According to r²SCAN, tetragonal GeRu<sub>5</sub>Si<sub>2</sub>Y<sub>2</sub> (space group P4/mbm) has an unscreened plasma energy of the conduction electrons of 3.25 eV, a minimum Drude plasma frequency over polarization directions of 2.45 eV, a ħω of the lowest plasmon of 19.76 eV, a solar energy absorption of an opaque layer of 53 %, a luminous transmittance T<sub>lum</sub> for a 10 nm thin film of 28 % and a bandwidth of hyperbolic dispersion of 0.00 eV.
According to r²SCAN, NiPt3 (space group P4/mmm) has a C11 of 425 GPa, a C12 of 148 GPa, a C13 of 204 GPa, a C33 of 325 GPa, a C44 of 105 GPa and a C66 of 74.8 GPa.
At the r²SCAN level, monoclinic Ni<sub>2</sub>Y<sub>2</sub>Zn<sub>3</sub> (space group C2/m) shows an intraband plasma frequency of 3.94 eV, a v<sub>F</sub>,rms of 4.54 ×10⁵ m/s, a ρλ of 15.5 ×10⁻¹⁶ Ω m², a minimum unscreened plasma frequency of 3.04 eV, a plasma frequency along the direction where it is highest of 4.74 eV and a ρ<sub>0λ</sub> along the best axis of 11.4 ×10⁻¹⁶ Ω m².
According to r²SCAN, orthorhombic FeIrLa<sub>2</sub>Si<sub>4</sub> (space group Amm2) has a formation energy of -0.78 eV atom⁻¹.
According to r2SCAN+rVV10 shifted to the HSE06 gap, trigonal Cl<sub>6</sub>InLiNp (space group P-31c) has a n(E ⊥ c) at 589 nm of 2.16 and a refractive index along the c axis at 589 nm of 2.24.
According to r²SCAN, tetragonal Al<sub>4</sub>GaIr (space group I4<sub>1</sub>/amd) has a formation energy of -0.49 eV atom⁻¹.
At the r2SCAN+rVV10 level, triclinic Br<sub>5</sub>KNOOs (space group P-1) shows a K 3p orbital occupancy per atom of 6.0, a centroid of the occupied K 3p PDOS (E<sub>VBM</sub> = 0) of -12.22 eV, an Os 5d orbital occupancy per atom of 5.9, a centroid of the occupied Os 5d PDOS (E<sub>VBM</sub> = 0) of -3.22 eV, an O 2p orbital occupancy per atom of 3.9 and a centroid of the occupied O 2p PDOS (E<sub>VBM</sub> = 0) of -6.92 eV.
According to r²SCAN, tetragonal BInPdRh<sub>2</sub> (space group P4/mmm) has an unscreened plasma energy of the conduction electrons of 2.03 eV, a ħω of the lowest plasmon of 14.09 eV, a Q<sub>LSP</sub> (−ε′/ε″) at 633 nm of 0.05, a solar energy absorption of an opaque layer of 43 %, a luminous transmittance T<sub>lum</sub> for a 10 nm thin film of 22 % and a bandwidth of hyperbolic dispersion of 0.00 eV.
At the r2SCAN+rVV10 level, rhombohedral C<sub>18</sub>H<sub>12</sub>Br<sub>5</sub>Fe<sub>2</sub>N<sub>6</sub>S<sub>6</sub> (space group R3) shows an E<sub>VBM</sub> − E<sub>VBM</sub>(opposite spin) of 0.01 eV and an opposite-spin conduction band edge above the CBM of 1.54 eV.
At the r²SCAN level, trigonal AcGe<sub>2</sub>LiPd<sub>2</sub> (space group P-3m1) shows an electronic DOS at the Fermi energy of 0.40 per eV per atom.
At the r2SCAN+rVV10 level, Rb2NaAlCl6 (space group Fm-3m, cubic) shows a convex hull distance ΔE<sub>hull</sub> of 0.0 meV per atom, a cohesive energy of 3.59 eV atom⁻¹ and a ρ<sub>calc</sub> of 2.86 g/cm³.
According to r²SCAN, AgTiMoO6 (space group P1) has a C24 of -18.2 GPa, a C25 of 0.6 GPa, a C26 of 16.6 GPa, a C34 of -21.1 GPa, a C35 of 16.7 GPa and a C36 of 5.1 GPa.